With r²SCAN, we obtain for a (001) slab of ReAl [No. 129] a work function of 2.60 eV.
Calculations on double perovskite Gd2ZnTiO6 with Boltzmann equation in the hybrid HSE06 (remark: without scattering by spins) yield a ratio of the best direction's lattice thermal conductivity to the worst's at 300 K by the Boltzmann equation in HSE06 of 1.17, a lattice thermal conductivity in its worst direction at 300 K by the Boltzmann equation in HSE06 of 3.08 W/(m K) and a mean lattice thermal conductivity in HSE06 at 300 K of 3.35 W/(m K).
Calculations on MnPt3O6 [No. 65] with Boltzmann equation in r2SCAN+U yield a share of the lattice thermal conductivity that is tunnelling between modes at 300 K by the Boltzmann equation in r2SCAN+U of 0.54 % and a mean width of the phonons, as a share of their frequency, at 300 K by the Boltzmann equation in r2SCAN+U of 0.77 %.
Calculations on a (11-1) slab of ScZr5N4 [No. 12] with r²SCAN yield a surface energy of 1.98 J/m2.
Calculations on Mg2IrIn [No. 216] with r²SCAN yield a volume of 17.4 Å³/atom.
Calculations on L12 Fe3Ga with r²SCAN yield a shear modulus of 60 GPa and a Young's modulus of 161 GPa.
With HSE06, we obtain for Cd2TiO4 [No. 95] a formation energy of -1.99 eV/atom.
With TASK, we obtain for ordered MgSe0.75S0.25 [No. 160] a calculated excess of the least direct gap over the band gap in TASK of 0.04 eV.
With r2SCAN+rVV10, we obtain for AgMg2InSe4 [Cm] a density of 4.56 g/cm³, an energy above competing phases of 36 meV/atom and a cohesive energy of 3.48 eV/atom.
With r²SCAN, we obtain for ordered Mg0.5Zn0.5S [No. 115] a formation energy of -1.30 eV/atom.
Calculations on rhombohedral lanthanum gallate (wavelength: 589) with HSE06 with independent particles, at long wavelengths yield a long-wave refractive index by independent particles on HSE06's bands of 2.02 and a long-wave birefringence by independent particles on HSE06's bands of 0.041.
With r2SCAN+rVV10, we obtain for BaAl2Te4 [No. 125] a shear modulus of 16 GPa and a Young's modulus of 40 GPa.
Calculations on Li2SnSeS2 [Cmc21] with r2SCAN+rVV10 yield a lattice thermal conductivity along a at 300 K by the Boltzmann equation in r2SCAN of 4.78 W/(m K), a lattice thermal conductivity along b at 300 K by the Boltzmann equation in r2SCAN of 5.01 W/(m K), a lattice thermal conductivity along c at 300 K by the Boltzmann equation in r2SCAN of 6.89 W/(m K), a free path beyond which half of the heat is carried at 300 K by the Boltzmann equation in r2SCAN of 81.7 nm, a mean lattice thermal conductivity with one isotope of each element at 300 K by the Boltzmann equation in r2SCAN of 5.69 W/(m K) and a share of the heat-carrying phonons' scattering that is by four-phonon collisions at 300 K by the Boltzmann equation in r2SCAN of 13.0 %.
With r2SCAN+U, we obtain for Li4AlCr3O8 [P2/m] a volume of 8.6 Å³/atom.
Calculations on Sr2ScF7 [No. 14] with r²SCAN yield a bulk modulus of 77 GPa.
Calculations on chalcopyrite LiInSe2 [I-42d] with r²SCAN yield a calculated Kane energy of the transition across the least direct gap of 2.79 eV.